{"formula": "Hf5ZrN6", "sg": "P2/m", "case": "neutral N interstitial, 24-atom cell", "xc": "DFT (LDA)", "density of states within about 0.4 eV of the Fermi level [states/eV per atom]": 0.244}
{"formula": "Rb2KAsCl6", "sg": "Fm-3m", "xc": "SCAN", "remark": "doubtful: it includes the strain energy of another functional's geometry", "formation energy [eV/atom]": -1.68}
{"formula": "CrFe2 (10-10)", "sg": "P-3m1", "case": "3.4 Å film", "xc": "DFT-PBEsol", "remark": "doubtful", "magnetic moment [μB/atom]": 1.32}
{"formula": "In3Ga3Se2Te4", "sg": "Cm", "case": "two-dimensional crystal, 1 layer", "xc": "HSE06@PBE", "theoretical band gap [eV]": 1.91}